monoclinic cobalt chromium selenide (CoCr2Se4) (space group C2/m, No. 12) was studied in r2SCAN meta-GGA, where its splitting between majority- and minority-spin CBMs equals 0.00 eV.
monoclinic Si4O7BrCl (space group C2/m, No. 12) was studied in r2SCAN meta-GGA, where its computed bandgap energy equals 5.89 eV.